crystal, symmetry, case, method, remark, specific surface energy [J m-2]
TlAuS2, Cmcm, (110) surface, DFT (r2SCAN), -, 0.14
Sc3Co4Pd2In3(114) surface, "I4/mmm, No. 139", -, DFT (r2SCAN), -, 1.64
MgBe2P2(0001) surface, "P-3m1, No. 164", -, DFT (r2SCAN), -, 0.58
Nb3Al (triniobium aluminide), "P4/mmm, No. 123", (001) surface plane, DFT (r2SCAN), -, 2.08
NdMn2Si2(105) surface, "I4/mmm, No. 139", -, DFT (r2SCAN), -, 1.47
Cr4Pd(100) surface, "I4/m, No. 87", -, r2SCAN+rVV10, -, 2.22
Ta6IrAu, Pm-3, (110) surface, DFT (r2SCAN), -, 3.04
LiScSn(311) surface, "F-43m, No. 216", -, DFT (r2SCAN), -, 0.68
LaCoC(113) surface, "P42/mmc, No. 131", no spin, DFT (PBEsol), -, 1.37
K16LiMgV8Mn6H48(110) surface, "Fm-3m, No. 225", -, r2SCAN+rVV10, -, 0.83
Ta2ReSi(111) surface, "P42/nbc, No. 133", -, DFT (r2SCAN), -, 2.73
MgTe, P4/nmm, (001) surface, r2SCAN+rVV10, -, 0.13
V2Mn3Ga(11-20) surface, "P-3m1, No. 164", -, DFT (r2SCAN), -, 1.91
Sc4Pt4BiSb3(221) surface, "P-43m, No. 215", -, DFT (r2SCAN), may be polar, 1.45
MnAl9Si2(0001) surface, "P-3m1, No. 164", -, DFT (r2SCAN), -, 0.80
L12 MnPt3(221) surface, "Pm-3m, No. 221", -, DFT (r2SCAN), -, 1.99
cubic Laves phase ScFe2(111) surface, -, -, DFT (r2SCAN), -, 2.10
HfTiMnNiSi2, P21/m, (100) surface, r2SCAN+rVV10, -, 2.66
Ag3CuTeS(010) surface, "P21, No. 4", -, r2SCAN+rVV10, perhaps lowered by a distortion, 0.37
Ru3B(01-12) surface, "R-3c, No. 167", -, DFT (r2SCAN), -, 1.86
KCuNiF6(111) surface, "P4/nmm, No. 129", -, r2SCAN+U, may be polar, 0.56
Ti2VGa(210) surface, "Fm-3m, No. 225", -, DFT (r2SCAN), -, 2.00
Ta4H3, I-43d, (332) surface, DFT (r2SCAN), -, 2.29
CuAl3Te5(010) surface, "P1, No. 1", -, DFT (r2SCAN), may be polar, 0.48
Ca4MgPdSi2(211) surface, "I4/mcm, No. 140", -, DFT (r2SCAN), -, 0.76
La4Cr4O11(100) surface, "Pm, No. 6", -, r2SCAN+U, -, 1.47
CsFeSe2(40-1) surface, "C2/m, No. 12", -, r2SCAN+rVV10, -, 0.29
KBiRe2O6(211) surface, "Pmn21, No. 31", -, r2SCAN+rVV10, may be polar, 1.05
MnCoAl2(111) surface, "I4/mmm, No. 139", -, DFT (r2SCAN), -, 1.91
CsKLiSb(0001) surface, "P-3m1, No. 164", -, DFT (r2SCAN), -, 0.04
V3BO(001) surface, "Cmcm, No. 63", -, DFT (r2SCAN), -, 2.76
K2[B(OH)3](C4H2O4), "P212121, No. 19", (101) surface plane, DFT (r2SCAN), -, 0.24